gaseous CrO2Br2⁻, doublet, anion of: dibromodioxochromium / ωB97X-D3(BJ) / centre-to-ligand Cr–O distance: 1.566 Å / centre-to-ligand Cr–Br distance: 2.372 Å / ∠Br–Cr–Br: 102 ° / angle between the Cr–Br and Cr–O bonds: 109 ° / ∠O–Cr–O: 117 °
gaseous CrO / PBE0-D3(BJ) / distance from the central Cr to the ligand O atom: 1.602 Å / intrinsic atomic orbital (IAO) charge of the central Cr atom: 0.70 e / Bader charge of the central Cr atom: 0.85 e
gaseous CrOCl3⁺, singlet, cation of: trichlorooxochromium / ωB97X-D3(BJ) / Cr-O internuclear distance: 1.495 Å / centre-to-ligand Cr–Cl distance: 2.028 Å / Cl-Cr-Cl bond angle (min.): 110 ° / largest Cl–Cr–Cl bond angle: 111 ° / angle between the Cr–Cl and Cr–O bonds: 108 °
gaseous Cr(acac), name: (acetylacetonato)chromium / ωB97X-D3(BJ) / centre-to-ligand Cr–O distance: 2.038 Å / ∠O–Cr–O: 99 °